## Si2N2O in Cmc21, F on O's site next to a vacancy of Si, charge -2, spin 1/2, about C1 symmetry, nucleus: N with 2 Si at 1.62 Å, 3.11 Å from the atom with the most spin
PBEsol on HSE06 geometries results
remark: the sign means little, as η is near 1
CQ(¹⁴N): -1.02 MHz

## β-silicon nitride, chromium incorporated on the silicon sublattice, charge +1, spin 1/2, about Cs symmetry, nucleus: N with 2 Si at 1.76 Å and 1 Cr at 1.79 Å, 1.79 Å from the atom with the most spin
r2SCAN on HSE06 geometries results
CQ(¹⁴N): -1.63 MHz
local spin population from Voronoi analysis: 0.040 electrons

## wurtzite GaN in P63mc, Ga on N's site, charge +1, spin 3/2, about C3v symmetry, nucleus: N with 4 Ga at 1.92 to 1.95 Å, 3.23 Å from the atom with the most spin, mean of 3 alike
r2SCAN on HSE06 geometries results
CQ(¹⁴N): 0.57 MHz
local spin population from Voronoi analysis: 0.085 electrons

## wurtzite aluminum nitride, carbon incorporated on the nitrogen sublattice paired with a missing nitrogen atom, charge -1, spin 1/2, about Cs symmetry, nucleus: N with 4 Al at 1.87 to 1.89 Å, 4.49 Å from the atom with the most spin
r2SCAN on HSE06 geometries results
CQ(¹⁴N): -0.08 MHz
local spin population from Voronoi analysis: 0.058 electrons

## zinc-blende boron nitride, native boron interstitial, charge 0, spin 1/2, about C2v symmetry, nucleus: N with 4 B at 1.52 to 1.58 Å, 2.23 Å from the atom with the most spin, mean of 4 alike
r2SCAN on HSE06 geometries results
CQ(¹⁴N): -0.81 MHz
local spin population from Voronoi analysis: 0.019 electrons

## monoclinic IGZO (InGaZnO₄) in P2/m, #10, nitrogen incorporated on the oxygen sublattice paired with silicon incorporated on the gallium sublattice, Ga and Zn ordered in rows, charge +1, spin 1/2, on the O site with 2 Ga and 2 Zn at a mean 2.03 Å, about C1 symmetry, nucleus: N with 1 Si at 1.76 Å, 1 Ga at 1.99 Å and 1 Zn at 2.04 Å, part of the defect and with the most spin
r2SCAN on HSE06 geometries results
CQ(¹⁴N): 3.98 MHz
local spin population from Voronoi analysis: 0.794 electrons